Simulation summary

| crystal | case | theory | remark | result |
|---|---|---|---|---|
| pristine Mo(110) | Si atom (in C4H11NSi; bonded to 2 H and N, and to 3 Mo of the surface) of reacted SiH3(NEt2) (split into C4H11NSi (on Mo) and 2 × H (on Mo)), surface coverage 0.89 nm⁻² | PBEsol ΔSCF on r²SCAN+rVV10 geometries | its lab check passed, but had no case like this; other products may be lower | core-level Si 2p3/2 binding energy (from the Fermi level, calibrated to one measured line) 100.14 eV |
| (0001) surface of β-Si3N4 with NH2 and NH coverages of 6.0 and 6.0 nm⁻² | Si atom (in Cl4H3N2Si2; bonded to 3 Cl and Si) of the adsorbed product of the step N-Si(SiCl3)Cl2* + N2H4 → N-Si(SiCl3)Cl(NHNH2)* + HCl (earlier: Si2Cl6 binds at N-H and loses Cl as HCl; SiCl3 = trichlorosilyl), surface coverage 0.67 nm⁻² | HSE06 ΔSCF on r²SCAN+rVV10 geometries | its lab check passed, but had no case like this; the product may have lower forms | core-level Si 2p3/2 binding energy (from the vacuum level of the adsorbate-free surface, calibrated to one measured line) 107.39 eV; core-level Si 2p3/2 binding-energy shift (relative to the substrate's own line) 2.71 eV |
| clean monoclinic HfO2(001) surface | Si atom (in H5Si2; bonded to 2 H and Si, and to O of the surface) of reacted Si2H6 (split into H5Si2 (on Hf and O) and H (on Hf)), surface coverage 0.95 nm⁻² | HSE06 ΔSCF on r²SCAN+rVV10 geometries | its lab check passed, but had no case like this; the surface is metastable, as it has a lower form; other products may be lower | core-level Si 2p3/2 binding energy (from the vacuum level of the adsorbate-free surface, calibrated to one measured line) 107.14 eV |
| (2×1)-reconstructed Si(100) surface with one Si–NH2 and one Si–H per dimer, all Si–NH2 on the same side of the row | Si atom (bonded to 4 Cl, and to N of the surface) of intact adsorbed SiCl4, surface coverage 0.85 nm⁻² | r²SCAN ΔSCF on r²SCAN+rVV10 geometries | its lab check passed, but had no case like this; less sure, as electrons probably drifted into a level that the hole pulls down | core-level Si 2p3/2 binding energy (from the vacuum level of the adsorbate-free surface, calibrated to one measured line) 107.55 eV; core-level Si 2p3/2 binding-energy shift (relative to the substrate's own line) 4.30 eV; final-state (screening) part of the Si 2p3/2 shift (relative to the substrate's own line) 1.24 eV |
| dried amorphous SiO2, with strained, exposed Si and 1.4 free OH per nm² | surface Si atom (bonded to 4 O, and to 2 N of the adsorbate; 1.2 Å below the adsorbate-free surface's top heavy atom) beside intact adsorbed Ta(NMe2)5, coverage 0.69 per nm² | HSE06 ΔSCF on r²SCAN+rVV10 geometries | its lab check passed, but had no case like this; one small patch, and a learned potential made the glass; the surface is metastable, as it has a lower form; at best metastable, as a reacted form is lower | core-level Si 2p3/2 binding energy (from the vacuum level of the adsorbate-free surface, calibrated to one measured line) 108.72 eV; core-level Si 2p3/2 binding-energy shift (relative to the substrate's own line) -0.13 eV |
| p(2×2) asymmetric-dimer phase of clean Si0.5Ge0.5(100) | surface Si atom (bonded to 2 Si and Ge, and to S of the adsorbate; 0.7 Å below the adsorbate-free surface's top heavy atom) beside intact adsorbed EtSH, surface coverage 0.82 nm⁻² | HSE06 ΔSCF on r²SCAN+rVV10 geometries | its lab check passed, but had no case like this; one random arrangement of the alloy | core-level Si 2p3/2 binding energy (from the vacuum level of the adsorbate-free surface, calibrated to one measured line) 104.76 eV; core-level Si 2p3/2 binding-energy shift (relative to the substrate's own line) 0.53 eV |
| wurtzite ZnO(10-10) face after fluorination to 11.9 F atoms per nm² | Si atom (in H2ISi; bonded to 2 H and I, and to F of the surface) of reacted SiH2I2 (split into FH2ISi (with F from the slab, with no bond to the surface) and I (on Zn)), surface coverage 0.75 nm⁻² | PBEsol ΔSCF on r²SCAN+rVV10 geometries | its lab check passed, but had no case like this; the surface is metastable, as it has a lower form; other products may be lower | core-level Si 2p3/2 binding energy (from the vacuum level of the adsorbate-free surface, calibrated to one measured line) 108.18 eV |
| pristine Pt(111) | Si atom (in C6H18N3Si; bonded to 3 N, and to Pt of the surface) of reacted SiH(NMe2)3 (split into C6H18N3Si (on Pt) and H (on Pt)), surface coverage 0.94 nm⁻² | RPBE ΔSCF on r²SCAN+rVV10 geometries | its lab check passed, but had no case like this; other products may be lower | core-level Si 2p3/2 binding energy (from the Fermi level, calibrated to one measured line) 101.02 eV |
| 4H-SiC (11-20), clean | surface Si atom (bonded to 3 C, and to Cl of the adsorbate; 0.1 Å below the adsorbate-free surface's top heavy atom) beside reacted SiMe3Cl (split into C2H6ClSi (on C and Si) and CH3 (on Si)), surface coverage 0.93 nm⁻² | HSE06 ΔSCF on r²SCAN+rVV10 geometries | its lab check passed, but had no case like this; other products may be lower | core-level Si 2p3/2 binding energy (from the vacuum level of the adsorbate-free surface, calibrated to one measured line) 105.93 eV; core-level Si 2p3/2 binding-energy shift (relative to the substrate's own line) 0.37 eV |
| clean monoclinic ZrO2(-111) surface | Si atom (in CH3Cl2Si; bonded to C and 2 Cl, and to O of the surface) of reacted SiMeCl3 (split into CH3Cl2Si (on O and Zr) and Cl (on Zr)), surface coverage 0.75 nm⁻² | HSE06 ΔSCF on r²SCAN+rVV10 geometries | its lab check passed, but had no case like this; other products may be lower | core-level Si 2p3/2 binding energy (from the vacuum level of the adsorbate-free surface, calibrated to one measured line) 108.14 eV |
| clean rutile TiO2(110) | Si atom (in C3H9Si; bonded to 3 C, and to O of the surface) of reacted SiMe3Cl (split into C3H9Si (on O) and Cl (on Ti)), surface coverage 0.87 nm⁻² | HSE06 ΔSCF on r²SCAN+rVV10 geometries | its lab check passed, but had no case like this; other products may be lower | core-level Si 2p3/2 binding energy (from the vacuum level of the adsorbate-free surface, calibrated to one measured line) 106.17 eV |
| bare C54-TiSi2(001) | surface Si atom (bonded to 2 Si and 4 Ti, and to Si of the adsorbate; 0.1 Å above the adsorbate-free surface's top heavy atom; one of 2 alike) beside intact adsorbed SiH2, coverage 0.64 per nm² | RPBE ΔSCF on r²SCAN+rVV10 geometries | its lab check passed, but had no case like this; the thin slab distorts; the surface is metastable, as it has a lower form | core-level Si 2p3/2 binding energy (from the Fermi level, calibrated to one measured line) 99.27 eV; core-level Si 2p3/2 binding-energy shift (relative to the substrate's own line) 0.19 eV |
| clean (100) surface of germanium with p(2×2) ordering of buckled dimers | Si atom (in Cl2Si; bonded to 2 Cl, and to 2 Ge of the surface) of the adsorbed product of the step SiCl3* → SiCl2* + Cl* (earlier: Si2Cl6 dissociates at its bond to SiCl3; SiCl3 = trichlorosilyl), surface coverage 0.78 nm⁻² | HSE06 ΔSCF on r²SCAN+rVV10 geometries | its lab check passed, but had no case like this; the product may have lower forms | core-level Si 2p3/2 binding energy (from the vacuum level of the adsorbate-free surface, calibrated to one measured line) 105.96 eV |
| pristine NiSi(010) in the Pnma setting with b as the smallest lattice parameter | surface Si atom (bonded to 4 Ni and Si, and to Si of the adsorbate; 0.2 Å above the adsorbate-free surface's top heavy atom) beside reacted SiMe3(NHSiMe3) (split into C3H9Si (on Si) and C3H10NSi (on Si)), surface coverage 0.44 nm⁻² | RPBE ΔSCF on r²SCAN+rVV10 geometries | its lab check passed, but had no case like this; the thin slab distorts; the surface is metastable, as it has a lower form; other products may be lower | core-level Si 2p3/2 binding energy (from the Fermi level, calibrated to one measured line) 99.05 eV; core-level Si 2p3/2 binding-energy shift (relative to the substrate's own line) -0.62 eV |